Computed values

Calculations on SiF adsorbed on Ir(100) (1.19 nm² cell) with rev-vdW-DF2 (remark: a forced packing, past saturation) yield a ΔEf per adsorbate at θ = 13.4 nm⁻² (ref. HF(g), SiH₄(g), H₂(g)) of -2.93 eV. With RPBE//rev-vdW-DF2, we obtain for adsorbed NH₂ on Al/Cu-terminated η2-CuAl(001), axes b < c < a (1.23 nm² cell) (remark: not checked against measurements) an E_f per adsorbate at 0.8 nm⁻² (average, referenced to NH₃(g) and H₂(g)) of -0.86 eV. Calculations on an adlayer of RhCp on Rh(100) (1.82 nm² cell) with optB88-vdW//rev-vdW-DF2 (remark: not checked against measurements; lies above a mixture of thinner and denser layers in rev-vdW-DF2) yield a mean formation energy per adsorbate at 2.2 per nm², against Rh(s), CH₄(g) and H₂(g) of 4.50 eV. Calculations on Al(CH₃)(ads) on RuAl(110), mixed Al–Ru termination (1.01 nm² cell) with RPBE//rev-vdW-DF2 (remark: not checked against measurements; a forced packing, past saturation) yield a mean formation energy per adsorbate at 10.9 per nm², against Al(s), CH₄(g) and H₂(g) of 0.14 eV and a mean formation energy per adsorbate at 11.8 per nm², against Al(s), CH₄(g) and H₂(g) of 0.46 eV.